| compound | space group | system | method | result |
|---|---|---|---|---|
| YRu4Si2 | P42/mnm, tetragonal | partner: sapphire(0001) | r2SCAN meta-GGA | W_adh with a sapphire (0001) substrate from r²SCAN 1.73 J m⁻² |
| YPd2O4 | I41/a, tetragonal | partner: sapphire(0001) | r2SCAN meta-GGA | W_adh with a sapphire (0001) substrate from r²SCAN 1.90 J m⁻²; Wad/W_coh on α-Al2O3(0001) (r2SCAN) 0.57 |
| Hf6CuSn2 | P-62m, hexagonal | partner: sapphire(0001), face: (0 0 1) | r2SCAN meta-GGA | W_adh with a sapphire (0001) substrate from r²SCAN 2.92 J m⁻² |